CsLiTeBr4Cl2 (C2) was studied in AM05, where its enthalpy of mixing ΔH_mix from the P312 end members CsLiTeCl6 and CsLiTeBr6 equals -0.210 meV per atom.